First-principles data

CaBeTiPb2 (P4/nmm, No. 129) by r²SCAN → net magnetic moment 0.36 μB per atom
HfZr3Se8 (P-3m1), sheet, 3 layers by rev-vdW-DF2 (remark: doubtful: the gap is so narrow that the bands may be inverted) → mean electron effective mass 0.34 electron masses
SnSi4C3Ge2 (Cm, No. 8), neutral V_Si (site 3 of 4), 30-atom host supercell, chemical potentials taken from the elemental phases by PBEsol (remark: doubtful: it includes the strain energy of another functional's geometry) → formation energy 4.59 eV
ordered GaSe0.5S0.5, neutral V_S in a sheet, periodic cell with 32 atoms by HSE06 (remark: doubtful) → ionization potential 6.00 eV
tungsten(IV) sulfide (P63/mmc, No. 194), 2D sheet, 2-layer by PET-OMat-S+D3(BJ) (machine-learned potential) → cleavage energy 0.55 J/m²
Fe2AlB2 MAB phase, (100) facet, film thickness 5.8 Å by LDA → density of states within about 0.2 eV of the Fermi level 0.889 states/eV per atom, spin polarisation near the Fermi level -6.06 %, largest spin moment on one atom 0.761 μB
LuF3 (P-3m1), (10-10) surface, 9.9 Å film by PBEsol (remark: doubtful) → surface energy 0.42 J/m²
ω-titanium, (0001) facet, film thickness 10.3 Å by PBEsol → density of states within about 0.2 eV of the Fermi level 1.339 states/eV per atom
orthorhombic magnesium germanium nitride (Pna21, No. 33), neutral V_N (site 1 of 2), periodic cell with 32 atoms by PBEsol → net spin moment of the cell 1 μB, largest spin moment on one atom 0.229 μB
caustic soda (Pbcm, No. 57), Cd_Na, 1/8 substitution by PBEsol → lattice constant a 3.128 Å, lattice constant b 6.209 Å, lattice constant c 6.308 Å, mean distance from the doped site to its 12 nearest neighbours 2.615 Å, change in volume per atom 7.254 %
zinc-blende Si0.5Ge0.5, Sn_Ge, 1/16 substitution by PBE → computed widest gap near the Fermi level 0.604 eV, computed gap between filled and empty levels 0.604 eV [lab value: Si0.5Ge0.5 (alloy, amorphous): optical gap 1.43 eV (film, hydrogenated a-Si,Ge:H, about 50 at.% Ge, magnetron sputtered, Tauc plot)]
ordered PbSe0.2Te0.8 (I4/mmm, No. 139), (110) facet, film thickness 9.6 Å by PBEsol → computed smallest direct gap 0.658 eV
Au3Li (Pm-3m, No. 221), (111) facet, film thickness 11.5 Å by PBE (remark: doubtful) → density of states within about 0.2 eV of the Fermi level 0.329 states/eV per atom
TiCoBi (F-43m) by r²SCAN → lattice constant a 5.989 Å, density 9.765 g/cm³, mean distance to the nearest neighbour 2.593 Å, shortest distance between two atoms 2.593 Å
Al3Ga5Te2Se2S4 (P1, No. 1) by LDA → volume 24.9 Å³ per atom
YScN2 (P3m1, No. 156), Mn_Sc (site 3 of 3), 1/9 substitution by PBE (remark: doubtful: the moment doesn't fit the electron count, so bands are partly filled on this k-mesh) → net spin moment of the cell 2.378 μB, largest spin moment on one atom 2.572 μB
Li3GaAl2O6 (C2/m, No. 12), (100) facet, film thickness 13.0 Å by revPBE → ionization potential 4.84 eV
RuRhAl2 (P4/mmm, No. 123), (110) facet, film thickness 8.4 Å by r²SCAN (remark: doubtful: it includes the strain energy of another functional's geometry) → surface energy 2.38 J/m²
MgFeF4 (Cmmm, No. 65), (010) facet, film thickness 10.3 Å by PBEsol → largest spin moment on one atom 3.604 μB
BaTl2 (P63/mmc, No. 194), (10-10) facet, film thickness 13.6 Å by PBEsol → work function 3.97 eV
ordered Ta0.5Nb0.5N (Imm2, No. 44), (010) facet, film thickness 5.7 Å by LDA → work function 4.89 eV
zinc-blende CuCl (F-43m), (110) surface, 16.8 Å film by r²SCAN (remark: doubtful: the cells may differ in a second way, such as a distortion that only some of them made, so their differences needn't come from the stated change) → ionization potential 5.54 eV
InAlPAs (Cc, No. 9), (010) facet, film thickness 12.2 Å by RPBE → computed smallest direct gap 1.629 eV
In2GaPAs2 (Cm, No. 8), (010) facet, film thickness 6.2 Å by RPBE → electron affinity 4.46 eV
Ga3AsSb2 (I-4m2, No. 119), (100) facet, film thickness 6.3 Å by r2SCAN+D4 → electron affinity 4.61 eV
K2PdBrCl3 (Amm2, No. 38) by PBEsol → mean distance from Br to its nearest neighbour 2.416 Å
A15 V3Si (Pm-3n) by r²SCAN (remark: doubtful) → density of states within about 0.4 eV of the Fermi level 1.102 states/eV per atom
TiW2NiGe8 (Pm, No. 6) by PBEsol → density of states within about 0.4 eV of the Fermi level 0.336 states/eV per atom
ordered Ge0.75Sn0.25 (P3m1, No. 156) by PBEsol → volume 25.7 Å³ per atom
HgZnSSe (R3m, No. 160), (11-20) facet, film thickness 8.3 Å by Stillinger-Weber (force field) → surface energy 0.79 J/m²
HfWC, thin film exposing the (11-20) face, t ≈ 8 Å, outermost Hf atoms replaced with V by PBE (remark: doubtful) → net magnetic moment 0.13 μB per atom
HfZrO4 (Pc), neutral O vacancy (site 1 of 4), 24-atom cell, from the pure elements by r2SCAN+rVV10 (remark: doubtful: it includes the strain energy of another functional's geometry) → formation energy 6.88 eV